{"formula": "tetragonal antimony oxybromide", "sg": "P4/nmm, no. 129", "xc": "DFT-r2SCAN", "magnetization M [Bohr magnetons per atom]": 0.00}
{"formula": "BaSrSbO4", "sg": "P1", "xc": "r²SCAN+rVV10", "magnetization M [Bohr magnetons per atom]": 0.00}